Simulation summary

Q: What does OFR2 give for Pd5Ag3 [Cmmm]?
A: The N(E) within ~0.4 eV of E_F is 0.877 states/eV per atom.

Q: What does MEAM (force field) give for V2Pd3 [I4/mmm]?
A: The cell volume per atom is 14.4 Å3/atom.

Task: estimate the DFT (PBEsol) result for As-site Se (SeAs) in Ga6N2P3As [P3m1] (1 out of 4) (remark: doubtful).
Answer: substitution energy -0.14 eV

Q: What does r²SCAN+D4+SOC give for the BiF3(100) surface [Cmcm] (9.5 Å thick film)?
A: The ionization potential (IP) is 7.34 eV.